First-principles data

[DFT-r2SCAN] Y2Zn3In3 [Pmmm]: number of electrons in occupied 4d states per Y atom = 2.6, occupied Y 4d band centre relative to E_F = -1.81 eV, number of electrons in occupied 3d states per Zn atom = 10, occupied Zn 3d band centre relative to E_F = -7.15 eV, number of electrons in occupied 5s states per In atom = 1.2, occupied In 5s band centre relative to E_F = -5.52 eV